- monoclinic Y4Ga2O9 (space group P21/c, No. 14): HSE06 theoretical band-gap energy 5.22 eV